DFT results

When Au5In2Ge2 (C2/m) is calculated with r²SCAN, the absorption cross section per unit volume of a small sphere in water from 400 to 700 nm is 13 μm²/μm³ and the absorption cross section per unit volume of a small sphere in water from 700 to 1350 nm is 3.2 μm²/μm³.
We ran r²SCAN on Bi2 Nb1 Pd9 (P4/mmm, no. 123) and found that its absorption cross section per unit volume of a small sphere in water from 400 to 700 nm is 12 μm²/μm³ and its absorption cross section per unit volume of a small sphere in water from 700 to 1350 nm is 3.5 μm²/μm³.
When Cu1 Ga1 O2 (I4̄2d, no. 122) is calculated with r²SCAN, the absorption cross section per unit volume of a small sphere in water from 400 to 700 nm is 7.1 μm²/μm³ and the absorption cross section per unit volume of a small sphere in water from 700 to 1350 nm is 10 μm²/μm³.
We ran r²SCAN on Mo3 Nb1 Ta2 (P4/mmm, no. 123) and found that its absorption cross section per unit volume of a small sphere in water from 400 to 700 nm is 13 μm²/μm³ and its absorption cross section per unit volume of a small sphere in water from 700 to 1350 nm is 4.0 μm²/μm³.
We ran r²SCAN on SrMg2In (P4/nmm) and found that its absorption cross section per unit volume of a small sphere in water from 400 to 700 nm is 23 μm²/μm³ and its absorption cross section per unit volume of a small sphere in water from 700 to 1350 nm is 4.3 μm²/μm³.
We ran r2SCAN+rVV10 on Ca2LaInTe4 (P2/m) and found that its absorption cross section per unit volume of a small sphere in water from 400 to 700 nm is 3.7 μm²/μm³ and its absorption cross section per unit volume of a small sphere in water from 700 to 1350 nm is 0.40 μm²/μm³.
When Si2 Ta2 Ti1 (P4/mbm, no. 127) is calculated with r²SCAN, the absorption cross section per unit volume of a small sphere in water from 400 to 700 nm is 14 μm²/μm³ and the absorption cross section per unit volume of a small sphere in water from 700 to 1350 nm is 4.1 μm²/μm³.
When MgPdPt (Pnma) is calculated with r²SCAN, the absorption cross section per unit volume of a small sphere in water from 400 to 700 nm is 18 μm²/μm³ and the absorption cross section per unit volume of a small sphere in water from 700 to 1350 nm is 5.1 μm²/μm³.
When YMg2Pt4Al (R-3m) is calculated with r²SCAN, the absorption cross section per unit volume of a small sphere in water from 400 to 700 nm is 24 μm²/μm³ and the absorption cross section per unit volume of a small sphere in water from 700 to 1350 nm is 3.5 μm²/μm³.
When Ga3 Ni4 Pt1 (Pmma, no. 51) is calculated with r²SCAN, the absorption cross section per unit volume of a small sphere in water from 400 to 700 nm is 21 μm²/μm³ and the absorption cross section per unit volume of a small sphere in water from 700 to 1350 nm is 4.7 μm²/μm³.
When La2 Ni4 Pd1 Sb3 (P4̄m2, no. 115) is calculated with r²SCAN, the absorption cross section per unit volume of a small sphere in water from 400 to 700 nm is 19 μm²/μm³ and the absorption cross section per unit volume of a small sphere in water from 700 to 1350 nm is 6.5 μm²/μm³.
We ran r²SCAN on Mn3Fe2 (R-3m) and found that its absorption cross section per unit volume of a small sphere in water from 400 to 700 nm is 18 μm²/μm³ and its absorption cross section per unit volume of a small sphere in water from 700 to 1350 nm is 4.9 μm²/μm³.
When Ca5 Hg3 (I4/mcm, no. 140) is calculated with r²SCAN, the absorption cross section per unit volume of a small sphere in water from 400 to 700 nm is 56 μm²/μm³ and the absorption cross section per unit volume of a small sphere in water from 700 to 1350 nm is 5.5 μm²/μm³.
We ran r²SCAN on Ge2 Ni6 Y3 (Im3̄m, no. 229) and found that its absorption cross section per unit volume of a small sphere in water from 400 to 700 nm is 18 μm²/μm³ and its absorption cross section per unit volume of a small sphere in water from 700 to 1350 nm is 3.4 μm²/μm³.
We ran r²SCAN on Ni2 Sb2 Sr1 (P4/nmm, no. 129) and found that its absorption cross section per unit volume of a small sphere in water from 400 to 700 nm is 23 μm²/μm³ and its absorption cross section per unit volume of a small sphere in water from 700 to 1350 nm is 9.2 μm²/μm³.
We ran r²SCAN on Hf1 Mo4 Nb1 (F4̄3m, no. 216) and found that its absorption cross section per unit volume of a small sphere in water from 400 to 700 nm is 7.7 μm²/μm³ and its absorption cross section per unit volume of a small sphere in water from 700 to 1350 nm is 2.5 μm²/μm³.
When Pt3 Sn4 Y2 Zn1 (P4̄m2, no. 115) is calculated with r²SCAN, the absorption cross section per unit volume of a small sphere in water from 400 to 700 nm is 15 μm²/μm³ and the absorption cross section per unit volume of a small sphere in water from 700 to 1350 nm is 7.8 μm²/μm³.
We ran r²SCAN on Al4 Mg2 Sr3 (C2/m, no. 12) and found that its absorption cross section per unit volume of a small sphere in water from 400 to 700 nm is 20 μm²/μm³ and its absorption cross section per unit volume of a small sphere in water from 700 to 1350 nm is 6.5 μm²/μm³.
We ran r2SCAN+U on In1 O9 W3 (P6mm, no. 183) and found that its absorption cross section per unit volume of a small sphere in water from 400 to 700 nm is 3.9 μm²/μm³ and its absorption cross section per unit volume of a small sphere in water from 700 to 1350 nm is 20 μm²/μm³.
When Au3 Zn13 (Amm2, no. 38) is calculated with r²SCAN, the absorption cross section per unit volume of a small sphere in water from 400 to 700 nm is 8.8 μm²/μm³ and the absorption cross section per unit volume of a small sphere in water from 700 to 1350 nm is 1.1 μm²/μm³.
When Pd1 Rh1 Zn6 (P4/mmm, no. 123) is calculated with r²SCAN, the absorption cross section per unit volume of a small sphere in water from 400 to 700 nm is 26 μm²/μm³ and the absorption cross section per unit volume of a small sphere in water from 700 to 1350 nm is 2.5 μm²/μm³.
We ran r²SCAN on Ir4 Rh1 Ti1 (Cmmm, no. 65) and found that its absorption cross section per unit volume of a small sphere in water from 400 to 700 nm is 7.4 μm²/μm³ and its absorption cross section per unit volume of a small sphere in water from 700 to 1350 nm is 2.8 μm²/μm³.
We ran r²SCAN on Ga3 La3 Zn8 (C2/m, no. 12) and found that its absorption cross section per unit volume of a small sphere in water from 400 to 700 nm is 15 μm²/μm³ and its absorption cross section per unit volume of a small sphere in water from 700 to 1350 nm is 3.8 μm²/μm³.
We ran r²SCAN on B20 Ni21 Sn1 (Pm3̄m, no. 221) and found that its absorption cross section per unit volume of a small sphere in water from 400 to 700 nm is 21 μm²/μm³ and its absorption cross section per unit volume of a small sphere in water from 700 to 1350 nm is 4.5 μm²/μm³.